Calculated properties

orthorhombic Mo5 Sc1 (#65) / DFT (r2SCAN) (remark: metallic, and in good metals electrons carry most of the heat) / electronic thermal conductivity by Wiedemann Franz at 300 K: 81 W/(m K) / bulk over shear modulus: 2.22 / longitudinal sound speed: 6.15 km/s / transverse sound speed: 3.26 km/s / mean sound speed: 3.64 km/s / Debye temperature: 429 K / minimum lattice thermal conductivity: 1.1 W/(m K)
pyrite-type AuSb2 / DFT (r2SCAN) (remark: metallic, and in good metals electrons carry most of the heat) / electronic thermal conductivity by Wiedemann Franz at 300 K: 37 W/(m K) / bulk over shear modulus: 2.75 / longitudinal sound speed: 3.55 km/s / transverse sound speed: 1.76 km/s / mean sound speed: 1.97 km/s / Debye temperature: 200 K / minimum lattice thermal conductivity: 0.45 W/(m K); vs observed: Debye temperature = 152 K (from 197Au recoil-free fraction, Mössbauer recoil-free fraction)